First-principles data

With LAK on r2SCAN geometries, we obtain for an O atom (neighbours Zn at 2.01 Å (which has 4 O), Zn at 2.01 Å (5 O), In at 2.14 Å (6 O), In at 2.22 Å (6 O); 3.49 Å from the defect) at an O vacancy holding one H (charge +1; as H on metal; the missing O was bonded to 2 In and 2 Zn; nearest metals Zn at 1.9 Å, In at 2.1 Å, In at 2.2 Å, Zn at 2.7 Å and Zn at 3.4 Å) in In-Zn-O in the amorphous phase (In:Zn at. ratio 1:2) (remark: such values missed their lab check; a learned potential made the glass; includes a lasting rearrangement of the glass) a C_Q(¹⁷O) of 1.88 MHz and a quadrupole asymmetry parameter η of 0.42.
Calculations on an O atom (bonded to 2 In and 1 Ga; 3.63 Å from the defect) at an O vacancy (charge 0; the missing O was bonded to 1 In and 2 Ga; nearest metals Ga at 1.3 Å, Ga at 1.4 Å, In at 2.6 Å, Ga at 3.3 Å and In at 3.7 Å) in amorphous In-Ga oxide (In:Ga = 1:5) with LAK on r2SCAN geometries (remark: such values missed their lab check; a learned potential made the glass) yield a C_Q(¹⁷O) of 5.16 MHz.
With LAK on r2SCAN geometries, we obtain for an O atom (bonded to 4 In; 3.71 Å from the defect) at an O vacancy (charge +2; the missing O was bonded to 3 In; nearest metals In at 2.1 Å, In at 2.2 Å, In at 2.5 Å, In at 3.4 Å and In at 3.8 Å) in amorphous In2O3 (remark: such values missed their lab check; a learned potential made the glass) a C_Q(¹⁷O) of 1.45 MHz.
With r²SCAN, we obtain for an O atom (bonded to 2 Ga and 1 Zn; 3.06 Å from the defect) at an O vacancy (charge +2; the missing O was bonded to 2 Ga and 1 Zn; nearest metals Zn at 2.2 Å, Ga at 2.7 Å, Ga at 3.3 Å, Ga at 3.5 Å and Zn at 3.5 Å) in Ga-Zn-O in the amorphous phase (Ga:Zn at. ratio 2:1) (remark: such values missed their lab check; a learned potential made the glass) a C_Q(¹⁷O) of 4.76 MHz and a quadrupole asymmetry parameter η of 0.35.
With LAK on r2SCAN geometries, we obtain for an O atom (bonded to 1 In and 3 Zn; to 1 In and 4 Zn without the defect; 3.22 Å from the defect) at an O vacancy with one H 3.9 Å away (charge -1; as H on metal; the missing O was bonded to 1 In and 3 Zn; the metals nearest to the vacant site are Zn at 1.5 Å, Zn at 1.7 Å, Zn at 1.8 Å, Zn at 2.6 Å and Zn at 2.9 Å) in In-Zn-O in the amorphous phase (In:Zn at. ratio 1:3) (remark: such values missed their lab check; a learned potential made the glass; metals trap two of the electrons, and in HSE06 such forms are almost never as stable as charge +1) a C_Q(¹⁷O) of -3.28 MHz.
Calculations on an O atom (bonded to 3 Ga at 1.84 to 2.02 Å) in Ga2O3 in the amorphous state (defect-free, quenched sample 5) with LAK on r2SCAN geometries (remark: such values missed their lab check; a learned potential made the glass) yield a C_Q(¹⁷O) of 5.48 MHz.
With HSE06 on r2SCAN geometries, we obtain for an O atom (bonded to 3 In; to 3 In and 1 Zn without the defect; 3.95 Å from the defect) at an O vacancy (charge +2; the missing O was bonded to 3 In; nearest metals In at 2.3 Å, In at 2.4 Å, In at 2.5 Å, Zn at 3.2 Å and In at 3.4 Å) in amorphous phase of In-Ga-Zn-O with 2:1:2 cation stoichiometry (remark: such values missed their lab check; a learned potential made the glass; includes a lasting rearrangement of the glass) a C_Q(¹⁷O) of 3.57 MHz.
Calculations on an O atom (bonded to 3 In; 3.36 Å from the defect) at an O vacancy with one H 3.6 Å away (charge -1; as H on metal; the missing O was bonded to 3 In and 1 Zn; the metals nearest to the vacant site are In at 1.7 Å, In at 2.0 Å, In at 2.3 Å, In at 3.5 Å and In at 3.9 Å) in amorphous In-Ga-Zn oxide (In:Ga:Zn = 10:1:1) with r²SCAN (remark: such values missed their lab check; a learned potential made the glass; it may ionize in a larger cell; metals trap two of the electrons, and in HSE06 such forms are almost never as stable as charge +1) yield a C_Q(¹⁷O) of 5.87 MHz and a quadrupole asymmetry parameter η of 0.39.
Calculations on an O atom (bonded to 2 In and 1 Ga; 2.37 Å from the defect) at an O vacancy holding two H (charge +2; as one H on metal and a hydroxyl; the missing O was bonded to 2 In and 1 Ga; nearest metals Ga at 1.9 Å, In at 2.3 Å, In at 2.4 Å, In at 3.4 Å and Ga at 3.5 Å) in In-Ga-O in the amorphous phase (In:Ga at. ratio 1:2) with r²SCAN (remark: such values missed their lab check; a learned potential made the glass; includes a lasting rearrangement of the glass) yield a C_Q(¹⁷O) of 5.02 MHz and a quadrupole asymmetry parameter η of 0.29.
With r²SCAN, we obtain for an O atom (bonded to 1 In and 3 Zn; 3.30 Å from the defect) at an O vacancy holding one H (charge -1; as H on metal; the missing O was bonded to 2 In and 1 Zn; nearest metals In at 1.7 Å, Zn at 1.8 Å, In at 2.6 Å, Zn at 2.8 Å and In at 3.0 Å) in In-Zn-O in the amorphous phase (In:Zn at. ratio 1:5) (remark: such values missed their lab check; a learned potential made the glass; it may ionize in a larger cell; metals trap two of the electrons, and in HSE06 such forms are almost never as stable as charge +1) a C_Q(¹⁷O) of 2.72 MHz and a quadrupole asymmetry parameter η of 0.21.
With LAK on r2SCAN geometries, we obtain for an O atom (bonded to 1 In, 1 Ga and 1 Zn; 2.78 Å from the defect) at an O vacancy (charge +2; the missing O was bonded to 2 In and 2 Zn; nearest metals In at 2.0 Å, In at 2.2 Å, Zn at 2.6 Å, Zn at 2.9 Å and Zn at 3.1 Å) in amorphous phase of In-Ga-Zn-O with 3:1:1 cation stoichiometry (remark: such values missed their lab check; a learned potential made the glass; includes a lasting rearrangement of the glass; the sign means little, as η is near 1) a C_Q(¹⁷O) of 4.11 MHz.
Calculations on an O atom (bonded to 1 In, 1 Ga and 2 Zn; 2.80 Å from the defect) at an O vacancy holding one H (charge +1; as H on metal; the missing O was bonded to 2 In and 2 Zn; nearest metals Zn at 2.0 Å, In at 2.3 Å, In at 2.3 Å, Zn at 3.0 Å and Zn at 3.1 Å) in amorphous phase of In-Ga-Zn-O with 2:1:3 cation stoichiometry with LAK on r2SCAN geometries (remark: such values missed their lab check; a learned potential made the glass) yield a C_Q(¹⁷O) of 2.54 MHz.
With r²SCAN, we obtain for an O atom (bonded to 4 In; 3.20 Å from the defect) at an O vacancy holding one H (charge +1; as H on metal; the missing O was bonded to 2 In and 1 Zn; nearest metals Zn at 1.8 Å, In at 2.1 Å, In at 2.6 Å, In at 3.7 Å and Zn at 3.8 Å) in In-Zn-O in the amorphous phase (In:Zn at. ratio 2:1) (remark: such values missed their lab check; a learned potential made the glass; includes a lasting rearrangement of the glass) a C_Q(¹⁷O) of 1.75 MHz and a quadrupole asymmetry parameter η of 0.47.
Calculations on an O atom (bonded to 2 In, 1 Ga and 1 Zn; 3.93 Å from the defect) at interstitial H (charge -1; as a hydroxyl; nearest metals Ga at 2.4 Å, Ga at 2.5 Å, In at 2.6 Å, In at 2.9 Å and Ga at 3.3 Å) in amorphous In-Ga-Zn oxide (In:Ga:Zn = 3:2:1) with LAK on r2SCAN geometries (remark: such values missed their lab check; a learned potential made the glass; metals trap two of the electrons, and in HSE06 such forms are almost never as stable as charge +1) yield a C_Q(¹⁷O) of 2.95 MHz.
Calculations on an O atom (bonded to 1 Ga and 3 Zn at 1.92 to 2.09 Å) in Ga-Zn-O in the amorphous phase (Ga:Zn at. ratio 1:2) (defect-free, quenched sample 3) with LAK on r2SCAN geometries (remark: such values missed their lab check; a learned potential made the glass) yield a C_Q(¹⁷O) of -3.54 MHz.
Calculations on an O atom (bonded to 3 In; 3.74 Å from the defect) at interstitial H (charge +1; as a hydroxyl; nearest metals In at 2.3 Å, Ga at 2.4 Å, Ga at 2.7 Å, In at 3.0 Å and In at 3.2 Å) in In-Ga-O in the amorphous phase (In:Ga at. ratio 2:1) with LAK on r2SCAN geometries (remark: such values missed their lab check; a learned potential made the glass) yield a C_Q(¹⁷O) of 4.50 MHz.